| compound | space group | system | method | result | lab value |
|---|---|---|---|---|---|
| intermetallic Sc2MnAl | #123 | - | r²SCAN | Sc magnetic moment -0.26 Bohr magnetons; Mn magnetic moment 3.88 Bohr magnetons | - |
| tantalum germanide (Ta2Ge) | #140 | - | r²SCAN | Ge quadrupolar coupling magnitude 58.5 MHz; max. NQR freq. (Ge) 9.75 MHz | - |
| Pt6Ba2SiB | #166 | - | r²SCAN | plasma energy 2.71 eV; square root of the mean-square Fermi velocity 4.23 ×10⁵ m/s; λ × ρ_0 29.5 ×10⁻¹⁶ Ω m²; lowest free-carrier plasma energy 1.23 eV; maximum plasma energy ħω_p 3.21 eV; ρλ product along the best axis 21.0 ×10⁻¹⁶ Ω m² | - |
| CaLa4Co2 | P-1 | - | r²SCAN | net magnetic moment μ 0.00 μB/atom | - |
| lanthanum gallium oxide (LaGaO3) | #127 | - | r²SCAN | theoretical E_gap 3.86 eV | LaGaO3 (orthorhombic perovskite, Pnma): band gap = 4.4 eV |
| Fe5Pt3 | Cmmm | - | r²SCAN | number of 3d electrons per iron atom in filled states 6.6; centre of gravity of the occupied Fe 3d states with respect to the Fermi energy -3.08 eV; number of 5d electrons per platinum atom in filled states 9.1; centre of gravity of the occupied Pt 5d states with respect to the Fermi energy -3.86 eV | - |
| BaScMgPt2 | I-4m2 | - | r²SCAN | plasma energy 3.28 eV; square root of the mean-square Fermi velocity 4.66 ×10⁵ m/s; λ × ρ_0 23.2 ×10⁻¹⁶ Ω m²; lowest free-carrier plasma energy 2.93 eV; maximum plasma energy ħω_p 3.89 eV; ρλ product along the best axis 17.9 ×10⁻¹⁶ Ω m² | - |
| lead cadmium chloride (PbCd3Cl8) | #166 | - | HSE06 | theoretical smallest direct band-gap energy E_g,dir 4.83 eV; theoretical band gap in the presence of spin-orbit coupling 4.00 eV; theoretical minimum direct band gap with spin-orbit coupling 4.70 eV | - |
| titanium rhodium antimonide (Ti6RhSb2) | #189 | - | r²SCAN | resistivity × MFP, worst axis 47.1 ×10⁻¹⁶ Ω m² | - |
| cadmium chromium fluoride (CdCrF6) | #148 | - | r2SCAN+U | number of 4d electrons per cadmium atom in filled states 9.9; cadmium 4d band centre (filled states only, valence band top at zero) -5.62 eV; number of 3d electrons per chromium atom in filled states 3.6; chromium 3d band centre (filled states only, valence band top at zero) -3.24 eV; number of 2p electrons per fluorine atom in filled states 5.6; fluorine 2p band centre (filled states only, valence band top at zero) -3.03 eV | - |
| hafnium zirconium tantalum nitride (Hf2Zr3TaN6) | #12 | - | r²SCAN | mean Bader charge on hafnium atoms 2.13 e; mean Bader charge on zirconium atoms 1.91 e; mean Bader charge on tantalum atoms 1.92 e; mean Bader charge on nitrogen atoms -1.98 e | - |
| Na2Si2Se5 | #63 | - | r2SCAN+rVV10 | mean atomic volume 26.3 Å3/atom | - |
| intermetallic Sr2PtGa3Al4 | #115 | - | r²SCAN | heat of formation -0.56 eV atom⁻¹ | - |
| Sn2CaGeTe4 | #10 | - | r2SCAN+rVV10 | stiffness coefficient c44 46.1 GPa; stiffness coefficient c55 45.9 GPa; stiffness coefficient c66 31.7 GPa; stiffness coefficient c15 -19.6 GPa; stiffness coefficient c25 19.1 GPa; stiffness coefficient c35 1.3 GPa | - |
| intermetallic BaIrSn | #12 | Mössbauer hyperfine parameters of 193Ir | r²SCAN | isomeric shift of iridium referred to Ir metal 0.33 mm/s | - |
| FrRh5S8 | C2/m | - | HSE06 | theoretical smallest direct band-gap energy E_g,dir 1.71 eV; theoretical band gap in the presence of spin-orbit coupling 1.37 eV; theoretical minimum direct band gap with spin-orbit coupling 1.69 eV | - |